a-InGaZnO4 (low density, 4.75 g/cc), In atom (neighbours O at 2.05, 2.06, 2.12, 2.19 and 2.32 Å; nearest metal Ga at 3.19 Å; 4.32 Å from the defect) at an O vacancy (charge +1; the missing O was bonded to 1 In and 2 Ga; nearest metals In at 1.8 Å, Ga at 1.8 Å, Ga at 2.8 Å, Ga at 3.2 Å and Zn at 3.6 Å); HSE06 on r2SCAN geometries (remark: not checked against measurements; a learned potential made the glass; this method's Ga and In couplings were 30 to 70% too small in two measured radicals; the isotropic part lacks core polarization; this form is never the stable one in HSE06); A_iso(¹¹⁵In) 92.0 MHz; smallest-magnitude principal value of the ¹¹⁵In hyperfine tensor 89.0 MHz; ¹¹⁵In hyperfine coupling tensor principal component (intermediate in magnitude) 89.0 MHz; strongest principal hyperfine coupling to the indium-115 nucleus 98.0 MHz
InMe3 adsorbed on TiN(111), with a full layer of NH in the places of the next N, non-dissociative adsorption, θ = 1.08 nm⁻²; vdW-DF2 (remark: not checked against measurements; an idealized termination); adsorption energy, defined as E(adsorbate/surface) − E(surface) − E(free adsorbate) -0.55 eV
hydroxylated wurtzite ZnO(0001) surface with a bridging OH density of 5.6 nm⁻², reaction O-H* + Sn(OMe)4 → O-Sn(OMe)3* + MeOH (first ligand exchange), cell cross-section 1.08 nm² parallel to the surface; r2SCAN+rVV10 (remark: the polar slab has an unscreened field); bond distance of the new Sn-O bond in the product state 1.93 Å
a free-standing (110) film of 6 cation layers cut from tetragonal (P42/nmc) HfO2, indexed on a 3.6 × 3.6 × 5.2 Å cell, at +1.5% biaxial strain, bare, held to its symmetry; r2SCAN on r2SCAN+rVV10 geometries (remark: not checked against measurements; keeps its phase only while its symmetry is held); surface energy γ (mean of both faces, relative to the equally strained crystal) 2.10 J m-2; ΔE vs. unstrained bulk m-phase (P21/c) 746.0 meV per cation; vacuum-level difference ΔE_vac between the two sides (absolute value) 0.00 eV
clean tungsten (110) surface, reaction Hf(NMe2)4 → C8H23HfN4* + H* (by C-H scission; Hf(NMe2)4 = tetrakis(dimethylamido)hafnium) at a full inhibitor layer of butylphosphonic acid (bound by BuPO3H2 → PC4H10O3* + ½ H2; 5.4 per nm²), less one molecule per cell,, cell footprint 1.48 nm², gas pressure set to 10 Pa; transition-state theory on r2SCAN+rVV10 (remark: not checked against measurements; from a constrained structure, not a true saddle; the reference layer relaxed to a lower form; with estimated vibrations); log10 of the forward prefactor in s⁻¹ at 250 °C, with the adsorbed state as the initial state 8.5; lg(k/s⁻¹) for the reaction starting from the adsorbed state, 250 °C -28.8
a-InZnO (In:Zn = 1:3), Zn atom (bonded to 4 O; 2.86 Å from the defect) at an O vacancy holding one H (charge -1; as H on metal; the missing O was bonded to 1 In and 3 Zn; nearest metals Zn at 1.9 Å, Zn at 2.0 Å, Zn at 2.1 Å, In at 2.1 Å and Zn at 3.0 Å); r²SCAN (remark: such values missed their lab check; a learned potential made the glass; it may ionize in a larger cell; metals trap two of the electrons, and in HSE06 such forms are almost never as stable as charge +1); ⁶⁷Zn quadrupole coupling constant (C_Q) 14.1 MHz; asymmetry parameter of the nuclear quadrupole interaction 0.67
a-Al2O3 with an OH site density of 7.2 sites/nm², reaction SiPh(OMe)3 → SiPh(OMe)2* + OMe* (SiPh(OMe)3 = trimethoxy(phenyl)silane), cell footprint 2.22 nm², gas pressure set to 10 Pa; transition-state theory on r2SCAN+rVV10 (remark: this method missed its lab check on sticking probabilities; one patch of a glass that a learned potential made; the slab has a lower form; with estimated vibrations); log10 of the forward prefactor in s⁻¹ at 250 °C, with the adsorbed state as the initial state 13.1; lg(k/s⁻¹) for the reaction starting from the adsorbed state, 250 °C 2.2
hexagonal La2O3 (P-3m1), vacancy of La, net spin 1 μB at charge 0 and 0 μB at charge -1, in a metastable form at charge -1; HISS (remark: the same atoms are lower as another defect; the host also self-traps holes; such barriers missed their lab check, and real ones can be far lower); Marcus barrier for hole capture in charge state -1 0.00 eV
clean ruthenium (0001) surface, reaction [C2H5S]* + Hf(NMe2)4 → NMe2* + [C2H5S]Hf(NMe2)3 (Hf(NMe2)4 = tetrakis(dimethylamido)hafnium) at a full inhibitor layer of ethanethiol (bound by EtSH → C2H5S* + ½ H2; 6.3 per nm²), less one molecule per cell,, cell footprint 1.57 nm²; optB88-vdW//r2SCAN+rVV10 (remark: not checked against measurements; from a constrained structure, not a true saddle); TS energy relative to separated reactants 2.75 eV; barrier height measured from the adsorbed state 3.57 eV
B-substituted wurtzite GaN (12.5% cation-site substitution), unstressed single-domain crystal, disorder represented by a single Ga42B6N48 quasirandom cell; LDA (remark: not checked against measurements; functionals disagree widely); piezoelectric coefficient e33 0.54 C m⁻²
the gas-phase dissociative ionization e⁻ + SiF(OMe) → SiF⁺ + OCH3 + 2 e⁻; r2SCAN-D4//ωB97X-D3(BJ) (remark: not checked against measurements); thermochemical threshold E_th(0 K) 12.30 eV
quartz (silica) (P3221), O_i-O_i associate, charge +1, spin 1/2, about C2 symmetry, nucleus: Si with 4 O at 1.60 to 1.64 Å, 2.75 Å from the atom with the most spin, mean of 2 alike; PBEsol on HSE06 geometries; spin density integrated over the atom's Voronoi cell 0.000 electrons